{"compound": "LiLa2AuO2Se2", "space_group": "P-4m2", "method": "TM", "electron band mass [mₑ]": 0.28}
{"compound": "La4Pt4IBr3", "space_group": "Cm", "method": "PET-OMat-S+D3(BJ) (machine-learned potential)", "formation energy from the elements [eV per atom]": -1.52}
{"compound": "ordered Mg0.25Cd0.5Hg0.25S", "space_group": "I-42m", "system": "ε_biax = -1% in the (001) plane", "method": "PBEsol", "elastic strain energy [meV/atom]": 0.725, "mean in-plane normal stress in the tension-positive convention [GPa]": -0.482}
{"compound": "rutile-type zirconium oxide", "space_group": "P4_2/mnm", "system": "ε_biax = +3% in the (001) plane", "method": "PBEsol", "remark": "without LO-TO splitting", "highest Γ-point phonon frequency [cm^-1]": 718, "observed": "unstrained ZrO2 (monoclinic, P21/c): highest zone-centre phonon 757 cm⁻¹ (highest Raman-active mode, Raman spectroscopy)"}
{"compound": "AuAlSe2 (gold aluminum selenide)", "space_group": "P4_2/m", "method": "LDA", "bulk modulus K [GPa]": 21}
{"compound": "V-Ta-Sn compound V2TaSn", "space_group": "Cmcm", "system": "-2.25% (001) biaxial strain, out-of-plane dimension fixed", "method": "HSE06", "lowest Γ-point phonon frequency excluding acoustic modes (imaginary reported as negative) [cm^-1]": 79.94}
{"compound": "Pd-Au-Zn compound PdAuZn", "space_group": "I4mm", "system": "ε_biax = +0.75% in the (001) plane", "method": "r²SCAN", "lowest Γ-point phonon frequency excluding acoustic modes (imaginary reported as negative) [cm^-1]": 93.59}
{"compound": "PtIn2", "space_group": "Fm-3m", "system": "-2.4% biaxial strain in the (111) plane", "method": "LAK", "calculated bandgap [eV]": 0.00}
{"compound": "Mg-Pt-Pd compound MgPtPd2", "space_group": "P4/mmm", "system": "ε_biax = +2% in the (001) plane", "method": "PBEsol", "lowest Γ-point phonon frequency excluding acoustic modes (imaginary reported as negative) [cm^-1]": 121.2}
{"compound": "γ-H4NBr", "space_group": "P4/nmm", "method": "PBEsol+D3", "calculated Eg^dir [eV]": 4.772}
{"compound": "MnNb2O6 (manganese(II) niobate)", "space_group": "C2/m", "method": "r2SCAN+rVV10", "net magnetization [μ_B/atom]": 0.56}
{"compound": "CsFeF6 (cesium iron fluoride)", "space_group": "R-3m", "system": "at the lattice parameters of CsOsF6", "method": "WC", "remark": "without LO-TO splitting", "highest Γ-point phonon frequency [cm^-1]": 670}
{"compound": "CaZnOTe", "space_group": "P6_3mc", "method": "HSE06", "calculated Eg^dir [eV]": 2.555}
{"compound": "Ba2LuPO6", "space_group": "Fm-3m", "method": "rSCAN", "formation energy from the elements [eV per atom]": -2.98}
{"compound": "Ti3TaIn2C2 (titanium tantalum indium carbide)", "space_group": "P3m1", "method": "PET-MAD-S 1.6 (machine-learned potential)", "lowest Γ-point phonon frequency excluding acoustic modes (imaginary reported as negative) [cm^-1]": 46.78}
{"compound": "Y-Ni-In compound Y2NiIn", "space_group": "P4/mmm", "method": "r²SCAN", "remark": "doubtful", "electrical resistivity at 300 K [uOhm cm]": 28.7}
{"compound": "BeCuGaS3 (beryllium copper gallium sulfide)", "space_group": "Cm", "method": "HSE06", "calculated density [g/cm³]": 3.819, "nearest-neighbor distance averaged over all atoms [Å]": 2.160, "lattice constant a [Å]": 12.10, "b-axis lattice constant [Å]": 3.637, "unit-cell parameter c [Å]": 5.220, "lattice angle β of the conventional cell [°]": 115.5}
{"compound": "LaCoNiAs2 (lanthanum cobalt nickel arsenide)", "space_group": "I-4m2", "system": "uniaxial [001] strain of -3%", "method": "PBEsol+SOC", "net magnetization [μ_B/atom]": 0.09}
{"compound": "LaBiCu2O2Te2", "space_group": "P4mm", "system": "on the lattice of LaYCu2O2Te2", "method": "PBEsol", "nearest-neighbor distance averaged over all atoms [Å]": 2.471, "average of the 4 shortest interatomic distances from the Bi site [Å]": 2.333}
{"compound": "SiH3Br (silyl bromide)", "space_group": "Cmc2_1", "system": "external pressure of 3 GPa", "method": "MACE-MPA-0+D3(BJ) (machine-learned potential)", "remark": "without LO-TO splitting", "highest Γ-point phonon frequency [cm^-1]": 2214}
{"compound": "InCrO2 (indium chromium oxide)", "space_group": "R-3m", "system": "ε_biax = +1% in the (11-20) plane", "method": "PBEsol+DMFT", "calculated bandgap [eV]": 0.00}
{"compound": "LiCd2GaTe4 (lithium cadmium gallium telluride)", "space_group": "I-42m", "system": "external pressure of 6 GPa", "method": "DD-RSH-CAM", "calculated bandgap [eV]": 2.70}
{"compound": "Cu-Ir-Ag compound Cu2IrAg", "space_group": "P4/mmm", "method": "PET-OMAD-S (machine-learned potential)", "lowest Γ-point phonon frequency excluding acoustic modes (imaginary reported as negative) [cm^-1]": -28.44}
{"compound": "MgSn4Se5 (magnesium tin selenide)", "space_group": "R-3m", "method": "PBEsol", "elastic stiffness c33 [GPa]": 82.55, "elastic stiffness c44 [GPa]": 43.94, "Hill-averaged Poisson ratio": 0.282, "speed of sound (longitudinal, polycrystalline) [km/s]": 4.041, "transverse wave speed cT in a polycrystalline solid [km/s]": 2.226, "Debye temperature ΘD from the average sound velocity [K]": 251.5}